Computed values

Crystal & Symmetry & System & Theory & Remark & Result \\
\hline
TiTa2Mo5 & I4/mmm & +0.8% uniaxial strain along [110] & GGA-PBEsol & - & D(E) averaged from about 0.2 eV below to about 0.2 eV above E$_F$ 0.746 states/eV per atom; strain-induced change in total energy 0.483 meV atom⁻¹; tension-positive uniaxial stress 1.514 GPa \\
tetragonal CuCdGe$_2$As$_4$ & No. 82 & +2.4% biaxial (001) strain at constant perpendicular cell length & r2SCAN meta-GGA & doubtful: the average over energy may be far from the value at the Fermi level itself, and can even change the other way & D(E) averaged from about 0.2 eV below to about 0.2 eV above E$_F$ 0.491 states/eV per atom \\